{"formula": "SrPd₅", "sg": "P6/mmm, no. 191", "xc": "TASK", "remark": "not checked against measurements", "specific Sharvin conductance, (0001) plane [×10¹⁵ S/m²]": 0.819, "specific Sharvin conductance, (10-10) plane [×10¹⁵ S/m²]": 0.562, "specific Sharvin conductance, (11-20) plane [×10¹⁵ S/m²]": 0.572, "specific Sharvin conductance, (10-11) plane [×10¹⁵ S/m²]": 0.792, "mean ballistic G/A, averaged over all planes [×10¹⁵ S/m²]": 0.712}
{"formula": "YAl2Ge2", "sg": "P-3m1", "case": "r2SCAN structure", "xc": "LAK", "specific Sharvin conductance, (0001) plane [×10¹⁵ S/m²]": 0.145, "specific Sharvin conductance, (10-10) plane [×10¹⁵ S/m²]": 0.506, "specific Sharvin conductance, (11-20) plane [×10¹⁵ S/m²]": 0.513, "specific Sharvin conductance, (10-11) plane [×10¹⁵ S/m²]": 0.451}
{"formula": "Zr3Cu4Si4", "sg": "Immm", "case": "r2SCAN structure, axes a < b < c", "xc": "LAK", "specific Sharvin conductance, (111) plane [×10¹⁵ S/m²]": 0.392}
{"formula": "Y₂CuGe₆", "sg": "Amm2, no. 38", "case": "DFT-r2SCAN optimised structure, b0 < a0 < c0", "xc": "r2SCAN+SOC", "specific Sharvin conductance, (111) plane [×10¹⁵ S/m²]": 0.314}
{"formula": "cubic Laves phase TaBe₂", "case": "DFT-r2SCAN optimised crystal structure", "xc": "r2SCAN+SOC", "specific Sharvin conductance, (001) plane [×10¹⁵ S/m²]": 0.438, "specific Sharvin conductance, (110) plane [×10¹⁵ S/m²]": 0.452, "specific Sharvin conductance, (111) plane [×10¹⁵ S/m²]": 0.471}
{"formula": "Rh₈Zn₅B₄", "sg": "Cmmm, no. 65", "case": "at the r2SCAN equilibrium geometry, lattice constants ordered c < a < b", "xc": "hybrid DFT (HSE06)", "specific Sharvin conductance, (111) plane [×10¹⁵ S/m²]": 0.534}
{"formula": "Li4RhH4", "sg": "I4/m", "case": "r2SCAN structure", "xc": "DFT (r2SCAN)", "specific Sharvin conductance, (001) plane [×10¹⁵ S/m²]": 0.422, "specific Sharvin conductance, (100) plane [×10¹⁵ S/m²]": 0.320, "specific Sharvin conductance, (110) plane [×10¹⁵ S/m²]": 0.310, "specific Sharvin conductance, (101) plane [×10¹⁵ S/m²]": 0.418, "specific Sharvin conductance, (111) plane [×10¹⁵ S/m²]": 0.404}
{"formula": "LiPd", "sg": "P-6m2, no. 187", "case": "DFT-r2SCAN optimised crystal structure", "xc": "DFT (PBEsol)", "specific Sharvin conductance, (0001) plane [×10¹⁵ S/m²]": 0.258, "specific Sharvin conductance, (10-10) plane [×10¹⁵ S/m²]": 0.789, "specific Sharvin conductance, (11-20) plane [×10¹⁵ S/m²]": 0.832, "specific Sharvin conductance, (10-11) plane [×10¹⁵ S/m²]": 0.707}
{"formula": "ScAu₄", "sg": "I4/m, no. 87", "case": "DFT-r2SCAN optimised crystal structure", "xc": "hybrid DFT (HSE06)", "specific Sharvin conductance, (001) plane [×10¹⁵ S/m²]": 0.423, "specific Sharvin conductance, (100) plane [×10¹⁵ S/m²]": 0.439, "specific Sharvin conductance, (110) plane [×10¹⁵ S/m²]": 0.450, "specific Sharvin conductance, (101) plane [×10¹⁵ S/m²]": 0.453, "specific Sharvin conductance, (111) plane [×10¹⁵ S/m²]": 0.465}
{"formula": "Zr₅Pb₃Sn", "sg": "P6₃/mcm, no. 193", "case": "DFT-r2SCAN optimised crystal structure", "xc": "DFT (PBEsol)", "specific Sharvin conductance, (0001) plane [×10¹⁵ S/m²]": 0.423, "specific Sharvin conductance, (10-10) plane [×10¹⁵ S/m²]": 0.232, "specific Sharvin conductance, (11-20) plane [×10¹⁵ S/m²]": 0.234, "specific Sharvin conductance, (10-11) plane [×10¹⁵ S/m²]": 0.377}
{"formula": "YCoAl₂", "sg": "Cmcm, no. 63", "case": "r2SCAN-optimized geometry with lattice parameters a < c < b", "xc": "DFT (PBEsol)", "specific Sharvin conductance, (111) plane [×10¹⁵ S/m²]": 0.617}
{"formula": "Lu3Cu4Si4", "sg": "Immm", "case": "r2SCAN structure, axes a < b < c", "xc": "DFT (r2SCAN)", "specific Sharvin conductance, (111) plane [×10¹⁵ S/m²]": 0.316}
{"formula": "NbRh₃", "sg": "Pm-3m, no. 221", "xc": "DFT (r2SCAN)", "remark": "not checked against measurements", "specific Sharvin conductance, (001) plane [×10¹⁵ S/m²]": 0.811, "specific Sharvin conductance, (110) plane [×10¹⁵ S/m²]": 0.780, "specific Sharvin conductance, (111) plane [×10¹⁵ S/m²]": 0.789, "mean ballistic G/A, averaged over all planes [×10¹⁵ S/m²]": 0.794}
{"formula": "SrGa₂H₂", "sg": "P-3m1, no. 164", "case": "DFT-r2SCAN optimised crystal structure", "xc": "hybrid DFT (HSE06)", "remark": "its Fermi surface is small, so slight doping could change this greatly", "specific Sharvin conductance, (0001) plane [×10¹⁵ S/m²]": 0.0242, "specific Sharvin conductance, (10-10) plane [×10¹⁵ S/m²]": 0.0285, "specific Sharvin conductance, (11-20) plane [×10¹⁵ S/m²]": 0.0283, "specific Sharvin conductance, (10-11) plane [×10¹⁵ S/m²]": 0.0269}
{"formula": "TaSn₂", "sg": "Fddd, no. 70", "case": "relaxed using the r2SCAN functional, a the shortest axis and c the longest", "xc": "LAK", "specific Sharvin conductance, (001) plane [×10¹⁵ S/m²]": 0.331, "specific Sharvin conductance, (100) plane [×10¹⁵ S/m²]": 0.397, "specific Sharvin conductance, (010) plane [×10¹⁵ S/m²]": 0.443, "specific Sharvin conductance, (110) plane [×10¹⁵ S/m²]": 0.413, "specific Sharvin conductance, (101) plane [×10¹⁵ S/m²]": 0.390, "specific Sharvin conductance, (011) plane [×10¹⁵ S/m²]": 0.436}
{"formula": "Zr₅Pd₉P₇", "sg": "Amm2, no. 38", "case": "r2SCAN-optimized geometry with lattice parameters a < c < b", "xc": "LAK", "specific Sharvin conductance, (111) plane [×10¹⁵ S/m²]": 0.151}